Simulation summary

* Rb3Br2Cl (Cmcm): r2SCAN theoretical lowest direct bandgap 4.950 eV
* tetragonal IrRuGe$_4$ (No. 123): SCAN average DOS within approximately ±0.2 eV of the Fermi level 0.670 states/eV per atom